Computed values

r2SCAN on r2SCAN+rVV10 geometries gives intact adsorbed SiMe3(NHSiMe3) on HfO2(001) (monoclinic, clean surface) (coverage 0.95 per nm²) (remark: the surface is metastable, as it has a lower form; at best metastable, as a reacted form is lower; a bond of the surface opens) a vacuum level (VL) shift due to the adsorbate, referenced to the adsorbate-free surface of -0.71 eV.